First-principles data

r2SCAN run on a-InGaZnO₄ cooled at a rate of 270 × 10¹² K/s, In atom (bonded to 6 O at 2.07 to 2.31 Å), quenched sample no. 5, free of defects (remark: such values missed their lab check, which had only other elements; a learned potential made the glass; the sign means little, as η is near 1) finished: quadrupole coupling C_Q of ¹¹⁵In = -161 MHz, field-gradient asymmetry η = 0.92
LDA run on rutile TiO2 with 1 Hf for Ti in 8 formula units, (101) film clamped to the lattice of IrO2, space group P-1 (remark: not checked against measurements; for one orientation of the dopants) finished: strain energy relative to the stress-free cell = 22.2 meV per formula unit, mean in-plane stress (positive if tensile) = -6.1 GPa, strain imposed on the film's plane through the basal lattice constant (positive if tensile) = -3.20 %, strain imposed on the film's plane through lattice constant c (positive if tensile) = 6.23 %
LAK on r2SCAN geometries run on In-Ga-Zn oxide (amorphous, 1:3:2 metal atomic ratio), Ga atom (neighbours O at 1.79, 1.82, 1.85 and 1.89 Å; nearest metal Ga at 3.08 Å; 3.15 Å from the defect) at interstitial H (charge 0; as H on metal; nearest metals Zn at 1.8 Å, Ga at 2.4 Å, Ga at 2.6 Å, Ga at 3.1 Å and Ga at 3.3 Å) (remark: a learned potential made the glass; this form is never the stable one in HSE06) finished: net s spin on the atom (in its PAW sphere) = -0.002 electrons, net p spin on the atom (in its PAW sphere) = -0.002 electrons, net d spin on the atom (in its PAW sphere) = 0.002 electrons
harmonic transition-state theory on rev-vdW-DF2 run on CH₄* → CH₃* + H* on the Si-terminated (101̄1) surface of hexagonal MoSi₂ (remark: this method missed its lab check on barriers) finished: log10 of the forward rate constant in s⁻¹ (200 °C) = -4.1, log10 of the forward rate constant in s⁻¹ (300 °C) = -1.7, log10 of the forward rate constant in s⁻¹ (400 °C) = 0.0, log10 of the backward rate constant in s⁻¹ (300 °C, per site at unit coverages) = -2.3, log10 of the reaction probability per collision from the gas (300 °C) = -13.0